DFT results

Within r2SCAN+D3(BJ), KOsOCl4 [No. 12] (uniaxial strain ∥ [010]: +1.6%) is found to have a N(E) within ~0.2 eV of EF of 0.522 states/eV per atom, a spin polarisation near the Fermi level of -66.04 % and a uniaxial stress (+ tensile, − compressive) of 3.417 GPa.